Q: What does r2SCAN give for Ca2LaAu2 [No. 11]?
A: The unscreened free-carrier plasma energy ħω_p is 2.75 eV, the minimum unscreened ħω_p over polarizations is 2.29 eV, the lowest plasmon frequency is 11.09 eV, the −Re(ε)/Im(ε) at a wavelength of 633 nm is 0.71, the percentage of solar radiation absorbed by an opaque slab is 40 % and the daylight transmission at 10 nm thickness is 42 %.

Task: estimate the r2SCAN result for Y2ZrRu3 [No. 65].
Answer: unscreened free-carrier plasma energy ħω_p 6.10 eV, lowest plasmon frequency 11.65 eV, −Re(ε)/Im(ε) at a wavelength of 633 nm 0.01, percentage of solar radiation absorbed by an opaque slab 44 %, daylight transmission at 10 nm thickness 32 % and width of the energy range where the principal components of Re ε differ in sign 0.00 eV